| formula | symmetry | system | theory | remark | result |
|---|---|---|---|---|---|
| As₇In₈Sb | P4̄m2, #115 | - | PET-OMat-S+D3(BJ) (machine-learned potential) | - | compression modulus 51 GPa |
| LiBaOH | P4/nmm | - | DFT (PBEsol) | - | V/N 14.1 Å3/atom |
| Al₂Mg₂S₂Se₃ | P3̄m1, #164 | - | HSE06+D3 | without LO-TO splitting | top zone-centre optical mode 583 1/cm |
| La3Ge | I4/mmm | on the lattice of La3Sn | WC | - | density of states within about 0.2 eV of the Fermi energy 1.273 states/eV per atom; mean carrier speed at the Fermi energy 3.750 10⁵ m/s |
| VIrSb | F-43m | at 2.5 GPa | PBEsol+DMFT | - | largest persistent d-electron local moment in the paramagnet 0.975 μB; highest instantaneous on-site magnetic moment of the d electrons 2.110 μB; quasi-particle mass in units of the bare band mass 1.930 |
| NiPtTiZn | I4̄m2, #119 | [100] axis strained uniaxially by -1.5% | hybrid DFT (HSE06) | - | calculated band gap Eg 0.00 eV |
| Sn3Ge8Si | P3m1 | +4.5% shear strain between [11-20] and [0001] | DFT (PBEsol) | - | energy relative to the unstrained structure 4.807 meV/atom; σ_shear 1.329 GPa |
| GaNi₂Zn | P4/mmm, #123 | - | DFT (PBEsol) | - | stiffness matrix element C13 170.4 GPa; stiffness matrix element C33 177.0 GPa; stiffness matrix element C44 111.8 GPa; Drude ħω_p (rms average over x, y and z) 6.610 eV; unscreened plasma energy in the basal plane 6.615 eV; unscreened plasma frequency along c 6.600 eV |
| Al₂Au₃In | P4/mmm, #123 | - | DFT (PBEsol) | without LO-TO splitting | top zone-centre optical mode 263 1/cm |
| AsCdGeP | I2₁2₁2₁, #24 | - | DFT (r2SCAN) | - | elastic Debye temperature θD 302.0 K |
| GeSi₃Sr₂ | Pmm2, #25 | - | DFT (PBEsol) | - | speed of sound (longitudinal, polycrystalline) 4.586 km/s; polycrystalline shear wave velocity 2.541 km/s; elastic Debye temperature θD 295.8 K |
| NiPtZnZr | Imm2, #44 | - | hybrid DFT (HSE06) | - | V/N 15.4 Å3/atom |
| Zn2GaAl3O8 | R-3m | - | r2SCAN+D4 | - | V/N 9.6 Å3/atom |
| RbYIn2I6 | R3 | - | SevenNet-0 (machine-learned potential) | - | stiffness matrix element C44 2.72 GPa; ν (Hill average) 0.414; speed of sound (longitudinal, polycrystalline) 1.803 km/s; polycrystalline shear wave velocity 0.689 km/s; elastic Debye temperature θD 62.74 K |
| TeYZr | P4/nmm, #129 | constrained to the ScZrTe lattice | r2SCAN+SOC | - | calculated band gap Eg 0.00 eV |
| SrGa2Se2Te2 | Cccm | - | DFT (PBEsol) | - | GH 17.59 GPa; modulus of elasticity (Hill average) 44.14 GPa; ν (Hill average) 0.255; speed of sound (longitudinal, polycrystalline) 3.211 km/s; polycrystalline shear wave velocity 1.842 km/s |
| BaSrIn | F-43m | - | DFT (PBEsol) | - | ΔHf -0.23 eV atom⁻¹ |
| SSeTe₂Zr₂ | P3m1, #156 | (0001)-plane biaxial strain: -1% | rVV10 | - | V/N 27.7 Å3/atom |
| FeNb₂Zn₃ | R3̄m, #166 | - | DFT (PBEsol) | - | polycrystalline shear wave velocity 3.196 km/s; elastic Debye temperature θD 439.0 K |
| C₃TaV₂W₃ | P3m1, #156 | constrained to the TaNb₂W₃C₃ lattice | DFT (r2SCAN) | - | average nearest-neighbor distance 2.127 Å; average nearest-neighbor distance at the 3-coordinate V site 2.083 Å |
| SSe₃Sn₂ | Fmm2, #42 | constrained to the Pb₂Se₃S lattice | DFT (PBEsol) | - | lowest ω_opt(Γ) (< 0 if imaginary) -79.90 1/cm |
| BaCu₂GeS₄ | P3₁21, #152 | +1.6% (0001) biaxial strain, out-of-plane dimension fixed | DFT (r2SCAN) | - | energy relative to the unstrained structure 4.758 meV/atom; mean in-plane stress (negative in compression) 2.115 GPa |
| N₃Nb₂Ta | P6₃mc, #186 | - | MS1 | doubtful: it includes the strain energy of another functional's geometry | ΔHf -0.71 eV atom⁻¹ |
| HgTe₃Zn₂ | Imm2, #44 | - | DFT (r2SCAN) | without LO-TO splitting | top zone-centre optical mode 179 1/cm |